Computed values

At the rev-vdW-DF2 level, the reaction NiF* → Ni* + F* on Ni-terminated δ-Ni2Si(100) (axes b < a < c) (remark: the saddle is mainly another motion than the bond's breaking) shows a r(Ni···F) of the scissile bond in the transition structure of 1.84 Å, an imaginary frequency of the transition state (magnitude, rigid slab) of 110 cm^-1, a net Bader charge of the adsorbate at the transition state of -0.46 e and a ZPE correction to E_a,fwd of -0.01 eV.